Calculated properties

When Sr2SnSbAs (P2_1/m) (evaluated at temperature T = 300 K) is calculated with r²SCAN+rVV10, the lattice thermal conductivity along the a axis within a single 100 nm grain is 0.98 W/(m·K), the lattice thermal conductivity along the b axis within a single 100 nm grain is 1.8 W/(m·K) and the lattice thermal conductivity κL of an individual 100 nm crystallite along the c axis is 1.0 W/(m·K).

We ran r2SCAN on Cs3GdSb2O6 (P-3m1) (evaluated at temperature T = 600 K) and found that its lattice thermal conductivity along the a axis within a single 100 nm grain is 1.2 W/(m·K), its lattice thermal conductivity along the b axis within a single 100 nm grain is 1.2 W/(m·K) and its lattice thermal conductivity κL of an individual 100 nm crystallite along the c axis is 0.50 W/(m·K).

When δ-WO3 (evaluated at temperature T = 600 K) is calculated with r2SCAN, the lattice thermal conductivity along the a axis within a single 100 nm grain is 4.5 W/(m·K), the lattice thermal conductivity along the b axis within a single 100 nm grain is 3.5 W/(m·K) and the lattice thermal conductivity κL of an individual 100 nm crystallite along the c axis is 2.9 W/(m·K).

When Ba2Lu2O5 (Ima2) (evaluated at temperature T = 300 K) is calculated with r2SCAN, the lattice thermal conductivity along the a axis within a single 100 nm grain is 1.6 W/(m·K), the lattice thermal conductivity along the b axis within a single 100 nm grain is 1.8 W/(m·K) and the lattice thermal conductivity κL of an individual 100 nm crystallite along the c axis is 1.8 W/(m·K).

We ran r2SCAN on SrCeN2 (R-3m) (evaluated at temperature T = 300 K) and found that its lattice thermal conductivity along the a axis within a single 100 nm grain is 5.3 W/(m·K), its lattice thermal conductivity along the b axis within a single 100 nm grain is 5.3 W/(m·K) and its lattice thermal conductivity κL of an individual 100 nm crystallite along the c axis is 3.6 W/(m·K).

When PdF4 (Fdd2) (evaluated at temperature T = 600 K) is calculated with r2SCAN, the lattice thermal conductivity along the a axis within a single 100 nm grain is 1.6 W/(m·K), the lattice thermal conductivity along the b axis within a single 100 nm grain is 2.1 W/(m·K) and the lattice thermal conductivity κL of an individual 100 nm crystallite along the c axis is 1.1 W/(m·K).

We ran r2SCAN on TiPN3 (Amm2) (evaluated at temperature T = 600 K) and found that its lattice thermal conductivity along the a axis within a single 100 nm grain is 13 W/(m·K), its lattice thermal conductivity along the b axis within a single 100 nm grain is 8.2 W/(m·K) and its lattice thermal conductivity κL of an individual 100 nm crystallite along the c axis is 3.8 W/(m·K).

We ran r2SCAN on CuInW2O8 (C2/c) (at 300 K) and found that its lattice thermal conductivity along the a axis within a single 100 nm grain is 2.2 W/(m·K), its lattice thermal conductivity along the b axis within a single 100 nm grain is 1.8 W/(m·K) and its lattice thermal conductivity κL of an individual 100 nm crystallite along the c axis is 3.9 W/(m·K).

When La2OSe2 (P2_1/c) (evaluated at temperature T = 300 K) is calculated with r2SCAN, the lattice thermal conductivity along the a axis within a single 100 nm grain is 1.4 W/(m·K), the lattice thermal conductivity along the b axis within a single 100 nm grain is 1.9 W/(m·K) and the lattice thermal conductivity κL of an individual 100 nm crystallite along the c axis is 1.8 W/(m·K).

When Na2ZnSiO4 (Pc) (evaluated at temperature T = 600 K) is calculated with r2SCAN, the lattice thermal conductivity along the a axis within a single 100 nm grain is 2.2 W/(m·K), the lattice thermal conductivity along the b axis within a single 100 nm grain is 1.7 W/(m·K) and the lattice thermal conductivity κL of an individual 100 nm crystallite along the c axis is 2.4 W/(m·K).

We ran r²SCAN+U on MgFe2O5 (Cmcm) (at 600 K) and found that its lattice thermal conductivity along the a axis within a single 100 nm grain is 2.7 W/(m·K), its lattice thermal conductivity along the b axis within a single 100 nm grain is 3.0 W/(m·K) and its lattice thermal conductivity κL of an individual 100 nm crystallite along the c axis is 3.5 W/(m·K).

When La3AlVS7 (P6_3) (evaluated at temperature T = 600 K) is calculated with r2SCAN, the lattice thermal conductivity along the a axis within a single 100 nm grain is 0.81 W/(m·K), the lattice thermal conductivity along the b axis within a single 100 nm grain is 0.81 W/(m·K) and the lattice thermal conductivity κL of an individual 100 nm crystallite along the c axis is 1.3 W/(m·K).